Computed values

formula  system  method  remark  log10 of the uptake rate on Mo(110) over that on Si3N4 (150 °C)  log10 of the uptake rate on Mo(110) over that on Si3N4 (250 °C)  log10 of the uptake rate on Mo(110) over that on Si3N4 (350 °C)
adsorbate-free Mo(110) against non-crystalline Si<sub>3</sub>N<sub>4</sub> with 4.3 NH<sub>2</sub> and 4.3 NH per square nanometre  initial uptake of bis(ethylbenzene)molybdenum after the inhibitor 3-hexyne (100 Pa; a full layer wherever it stays), under 10 Pa of precursor  transition-state theory on rev-vdW-DF2//r2SCAN+rVV10 (no better than guessing on published processes)  this method missed its lab check on sticking probabilities; first steps on ideal surfaces, not a film's selectivity; one patch of a glass that a learned potential made; the slab has a lower form; this approach missed its lab check on selectivity; uptake on Mo(110) is rough; uptake on Si3N4 is rough  -1.8  -1.3  -0.9